DFT results

At the PBEsol ΔSCF on r2SCAN geometries level, interstitial arsenic (As_i) in zincblende GaAs (charge -1, atom: As with 2 Ga at 2.34 to 2.38 Å and 1 As at 2.37 Å, part of the defect) (remark: such values missed their lab check; one k-point can split like atoms by about 0.3 eV) shows a core-level As 3d binding-energy shift (relative to the perfect crystal) of -1.06 eV.
At the PBEsol ΔSCF on HSE06 geometries level, an As atom (bonded to 2 Ga at 2.45 to 2.49 Å and 2 In at 2.63 to 2.64 Å; 2.9 Å into the In0.5Ga0.5As from the interface) in a stack of Al2O3-on-In0.5Ga0.5As heterostructure with (110) substrate orientation (remark: atoms' shifts narrowly missed their lab check; one small model of the interface; the alloy is an ordered stand-in) shows a core-level As 3d binding-energy shift (relative to the mean line inside the In0.5Ga0.5As) of 0.07 eV, an initial-state part of the As 3d shift (relative to the mean line inside the In0.5Ga0.5As) of 0.02 eV and a final-state (screening) part of the As 3d shift (relative to the mean line inside the In0.5Ga0.5As) of 0.05 eV.